Calculated properties

[DFT (r2SCAN)] A15 Mo3Ge (space group Pm-3n), Ge 3d core level, reference: germanium, in space group 227: binding energy below the Fermi energy = 29.18 eV, core-level shift (CLS) = -0.18 eV, initial-state shift = 0.08 eV, final-state contribution to the core-level shift = -0.26 eV
[DFT (r2SCAN)] Y₇Au₂Te₂ (space group Imm2), Au 4f core-level photoemission, reference: gold, in space group 225: binding energy below the Fermi energy = 84.92 eV, core-level shift (CLS) = 0.92 eV, initial-state shift = 1.08 eV, final-state contribution to the core-level shift = -0.16 eV
[DFT (r2SCAN)] NbS (space group P6̄m2), S 2p core-level photoemission, reference: 2H-TaS2, in space group 194: binding energy below the Fermi energy = 163.71 eV, core-level shift (CLS) = 2.90 eV, initial-state shift = 2.78 eV, final-state contribution to the core-level shift = 0.12 eV
[DFT (r2SCAN)] Bi₂SbTe₃ (space group P3̄m1), Te 3d core-level photoemission, reference: NiTe2, in space group 164: binding energy below the Fermi energy = 572.86 eV, core-level shift (CLS) = 0.24 eV, initial-state shift = -0.17 eV, final-state contribution to the core-level shift = 0.41 eV
[DFT (r2SCAN)] W7Mo (space group Im-3m), W 4f core level, reference: tungsten, in space group 229: binding energy below the Fermi energy = 31.33 eV, core-level shift (CLS) = -0.07 eV, initial-state shift = -0.05 eV, final-state contribution to the core-level shift = -0.02 eV
[DFT (r2SCAN)] PrAuSb₂ (space group P4/nmm), Sb 3d core-level photoemission, reference: antimony, in space group 166: binding energy below the Fermi energy = 527.49 eV, core-level shift (CLS) = -0.71 eV, initial-state shift = -0.75 eV, final-state contribution to the core-level shift = 0.04 eV
[DFT (r2SCAN)] cubic FeGe, Fe 2p core-level photoemission, reference: LaFePO, in space group 129: binding energy below the Fermi energy = 707.07 eV, core-level shift (CLS) = 0.27 eV, initial-state shift = 0.38 eV, final-state contribution to the core-level shift = -0.11 eV
[DFT (r2SCAN)] Bi2Te3-type In₂Te₃, In 3d core-level photoemission, reference: indium, in space group 139: binding energy below the Fermi energy = 443.99 eV, core-level shift (CLS) = 0.09 eV, initial-state shift = -0.16 eV, final-state contribution to the core-level shift = 0.25 eV